Calculated properties

## hydroxylated α-Al2O3(0001) termination with 15.3 μ-OH/nm², C atom (bonded to 3 H and N; one of 6 alike) of intact adsorbed Ga(NMe2)3, coverage 0.73 per nm²
r2SCAN on r2SCAN+rVV10 geometries results
Bader atomic charge q(C) in the electronic ground state: 0.39 e
final-state partial charge on C from Bader analysis, including the charge of the core hole: -0.77 e
core-hole-induced increase in the adsorbate's Bader electron count (overestimates CT): 0.10
spread of the C 1s initial-state shifts across like atoms (highest minus lowest): 0.55 eV

## H diffusion along the bcc-Mo Σ13 (510)[001] symmetrical tilt grain boundary
RPBE results
remark: the same calculation in r2SCAN missed its lab check
activation energy for diffusion along [001] (including any defect formation energy): 0.32 eV
activation energy for diffusion along [1-50] (including any defect formation energy): 1.13 eV
change in diffusion activation energy from bulk to boundary (direction of lowest activation energy): 0.16 eV
activation energy in the easiest direction minus the bulk value, plus the segregation energy: -0.79 eV

## amorphous In-Ga-Zn oxide (In:Ga:Zn = 5:1:3), nearest metal to an H on metal at an O vacancy holding two H (charge 0)
r2SCAN ΔSCF results
remark: not checked against measurements; a learned potential made the glass; some sites include a lasting rearrangement of the glass
average In 3d binding energy shift for 8 sites occupied by In, with respect to the In average in the defect-free film: 0.02 eV
minimum In 3d core-level binding-energy shift over 8 In sites (relative to the In mean in the defect-free film): -0.57 eV
In 3d binding energy minus its mean over In atoms in the defect-free film, highest of 8 sites where the atom in question is In: 0.59 eV
site-to-site variation (1σ) in the In 3d core-level shift across the 8 sites where the atom in question is In: 0.38 eV
In 3d core-level shift (CLS) from the mean In 3d binding energy of the defect-free film, averaged over the 4 sites with 4 O and 1 H nearest neighbours: 0.10 eV
In 3d core-level shift (CLS) from the mean In 3d binding energy of the defect-free film, averaged over the 3 sites with 5 O and 1 H nearest neighbours: -0.15 eV

## In-site P near the Al2O3/InP(001) interface with indium-terminated InP, 0.9 Å into the InP from interface 1, the upper cation-terminated (001) face of InP against Al2O3, at a site bonded to 2 O + 2 P
r2SCAN results
remark: one site in one model; shallow levels aren't counted; includes a wider rearrangement of the stack
charge state with minimum formation energy at the InP VBM: 2 e
thermodynamically stable charge state at EF = E_CBM in InP: 0.00 e